Simulation summary

gaseous RuO(OH)2, name: dihydroxooxoruthenium by binary-encounter-Bethe (BEB) theory on Hartree-Fock orbitals with an ωB97M-V threshold (remark: not checked against measurements; Hartree-Fock's electronic state may differ from DFT's; a ground state's spin is unsure) -> rate coefficient for ionization by electron impact (Maxwell–Boltzmann distribution, k_BT_e = 2 eV) 1e-16 m³/s, rate coefficient for ionization by electron impact (Maxwell–Boltzmann distribution, k_BT_e = 3 eV) 1e-15 m³/s, rate coefficient for ionization by electron impact (Maxwell–Boltzmann distribution, k_BT_e = 5 eV) 8e-15 m³/s, rate coefficient for ionization by electron impact (Maxwell–Boltzmann distribution, k_BT_e = 10 eV) 4.9e-14 m³/s
amorphous multicomponent oxide with In, Ga and Zn cations in a mole ratio of 4:2:3, In atom (bonded to 6 O at 2.08 to 2.39 Å), quenched sample no. 3, free of defects by r2SCAN (remark: such values missed their lab check, which had only other elements; a learned potential made the glass) -> quadrupole coupling constant C_Q of ¹¹⁵In -311 MHz, EFG tensor asymmetry 0.49
Si(NH2)3-NHSiH3 cluster model of silicon nitride at the third transition state of Si–N cleavage by NH3(aq), 3 further explicit waters, etchant at 1 mol/L, associative path; at this point: Si-N breaks and H transfer by B3LYP-D4/C-PCM -> length of the Si–N bond to the leaving group 2.168 angstrom, imaginary frequency (absolute value) 850 cm⁻¹
InGaZnO4 (R3m) with W on 11.1% of the In sites (1.4×10²¹ cm⁻³), crystal with Ga and Zn in separate layers, periodic array of neutral dopants, at the undoped r2SCAN lattice, site symmetry m, no spin-orbit coupling by LAK on r2SCAN geometries (remark: not checked against measurements; dopant states pin the Fermi level, so the carrier count is an estimate) -> mean energy of the majority-spin W d level in the conduction band (above the valence band edge) 2.61 eV, bottom of the majority-spin W d level in the conduction band (above the valence band edge) 2.35 eV, top of the majority-spin W d level in the conduction band (above the valence band edge) 2.92 eV, filling of the majority-spin W d level in the conduction band 91 %, share on W of the majority-spin W d level in the conduction band 74 %